Crystal; Space group; System; Method; Remark; Result; measured
HfZr3N2; Amm2; -; r2SCAN+rVV10; -; "surface energy weighted by Wulff facet area fractions 2.36 J/m2; flatness of the equilibrium crystal shape 1; elongation of the equilibrium crystal shape 1.05; Wulff shape sphericity Ψ 0.95; formation energy of a 5-nanometer particle -1.130 eV per atom"; -
Ta5B2P; I4/mcm; -; r2SCAN meta-GGA; -; "G 184 GPa; elastic modulus (E) 450 GPa"; -
Pb4ZnTiNb2O12; Pma2; no spin; r2SCAN meta-GGA; -; "crystal density 8.07 g/cm3; atomization energy per atom 5.41 eV per atom"; -
CaNi5; P6/mmm; spin-paired calculation; r2SCAN meta-GGA; -; atomic volume 13.2 Å^3/atom; -
MgBeSi2P4; I-4; -; r2SCAN+rVV10; -; "crystal density 2.37 g/cm3; energy above the lowest-energy combination of other phases 54 meV per atom; atomization energy per atom 4.12 eV per atom"; -
ScTiN; Pnma; -; r2SCAN meta-GGA; -; atomic volume 14.2 Å^3/atom; -
Li2Ag6Al(201) surface; P42/mnm; -; r2SCAN meta-GGA; -; work function Φ 4.00 eV; -
Mg2MnPd6; P42/mnm; (110) surface; r2SCAN meta-GGA; -; surface energy γ 1.51 J/m2; -
CaBi2; Cmcm; -; r2SCAN+rVV10; -; calculated electronic band gap 0.00 eV; band gap 0 eV (a metal, no gap)
Sc2HfS4; Cmmm; -; r2SCAN+rVV10; -; "G 57 GPa; elastic modulus (E) 139 GPa"; -
GdNiO3; Pnma; (121) surface; PET-MAD, on structures that it relaxed and DFT didn't; on (121), with the saddle 0.89 eV below the gas; dissociative adsorption barrier of gas-phase H2O (MLIP, on MLIP-relaxed structures) 0.00 eV; -
V3B2; P4/mbm; -; r2SCAN meta-GGA; -; formation enthalpy -0.80 eV per atom; formation enthalpy -303.76 kJ/mol (298 K)
GaSn6Te8; R-3; (11-23) surface; r2SCAN+rVV10; -; surface energy γ 0.29 J/m2; -
V6O13; C2; -; HSE06 hybrid DFT; -; formation enthalpy -2.50 eV per atom; V6O13 (C2/m): formation enthalpy -4456 kJ/mol, or -2.4307 eV/atom (298 K)
Mg3ScO4(100) surface; Pm-3m; -; r2SCAN meta-GGA; -; surface energy γ 0.45 J/m2; -
B2 HfCo; Pm-3m; -; r2SCAN meta-GGA; -; "G 85 GPa; elastic modulus (E) 216 GPa"; -
petzite (Ag3AuTe2); -; -; r2SCAN meta-GGA; -; magnetic moment per atom 0.00 Bohr magnetons per atom; -
Hf6C5; C2/m; -; r2SCAN meta-GGA; -; formation enthalpy -1.04 eV per atom; -
InGeTe3; P-31m; -; HSE06 hybrid DFT; -; calculated electronic band gap 0.79 eV; -
NaIrO2; R-3m; neutral vacancy on the O sublattice; r2SCAN meta-GGA; -; vacancy-induced Δμ_tot 0.00 μB; -
AgCdInSe3; Cm; -; r2SCAN+rVV10; -; "crystal density 5.66 g/cm3; energy above the lowest-energy combination of other phases 13 meV per atom; atomization energy per atom 3.09 eV per atom"; -
Mn3Ni5; Cmmm; -; r2SCAN meta-GGA; -; "G 96 GPa; elastic modulus (E) 241 GPa"; -
Mg4SiS6; Cc; -; the study of doping limits (r2SCAN, against HSE06's band edges); -; n-type doping limit below the CBM 0.78 eV; -
PdAl3; P21/m; -; r2SCAN meta-GGA; -; bulk modulus 113 GPa; -